{"formula": "IrAl (CsCl prototype), Σ3 (111)[1-10] symmetric tilt grain boundary, S on Al site", "case": "solute at the Al site with the most free volume, 1 atom per 0.62 nm²", "xc": "DFT-r2SCAN", "remark": "not checked against measurements", "solute binding energy relative to a substitutional site in bulk IrAl, negative if bound [eV]": -2.22}